Simulation summary

Calculations on Ru (space group P6$_{3}$/mmc, hexagonal) (shear plane (10$\bar{1}$0), shear direction [0001], remaining stresses zero) with RPBE (remark: not checked against measurements) yield an engineering shear strain γ$_{m}$ corresponding to the stress maximum of 13.4 %.